Computed values

Q: What does HSE06 (relaxed in HSE06) give for an O vacancy in amorphous InGaZnO4 of low density (5.24 g/cm³) (168-atom sample no. 4, Fermi level at the conduction band minimum, against ½O2) (remark: a learned potential made the glass; not checked against measurements)?
A: The site-minimum formation energy, charge +2 is 2.35 eV and the site-minimum formation energy, charge 0 is 2.58 eV.

Q: What does HSE06 (relaxed in HSE06) give for V_O in amorphous In-Ga-Zn-O (In:Ga:Zn = 2:1:1 at. ratio) (171-atom supercell, sample 3, EF at the CBM, referenced to ½O2) (remark: a learned potential made the glass; not checked against measurements)?
A: The site-minimum formation energy, charge +2 is 1.87 eV and the site-minimum formation energy, charge 0 is 2.42 eV.